| Compound | Symmetry | Case | Theory | Result |
|---|---|---|---|---|
| monoclinic C6At6 | P2_1/c | - | LDA | average volume per atom 25.5 Å3/atom |
| monoclinic C6H8N2O2 | P2_1/c | -2% (010) biaxial strain | r²SCAN+D4 | calculated smallest direct gap 2.542 eV |
| tetragonal WCr2PtC | P4/mmm | -0.5% (001) biaxial strain | r2SCAN | lattice constant a 3.924 Å; c-axis lattice parameter 4.082 Å; D_calc 13.08 g/cm^3; mean distance to the closest neighbouring atom 2.140 Å; minimum distance from C to its nearest neighbors 1.962 Å; maximum distance from C to its first-shell neighbors 2.041 Å |
| orthorhombic CH3SiNO | Pnma | P = 6 GPa | evGW0@r²SCAN | calculated energy gap 8.71 eV |
| tetragonal SiS2 | I-42d | at 6 GPa | LDA | conduction-band effective mass 0.40 m0 |
| tetragonal Sr4Li3AgTe4F4 | I-42m | under uniaxial strain of -3% in the [110] direction | CAM-B3LYP | calculated smallest direct gap 6.016 eV |
| tetragonal AgIn2AsS2 | I-4m2 | - | mBEEF | directional harmonic mean hole mass ⟨1/m_h*⟩⁻¹ 0.179 m0 |
| Sr2Co4CuSb3 | P-4m2 | - | PBEsol | ΔE_f -0.24 eV atom⁻¹ |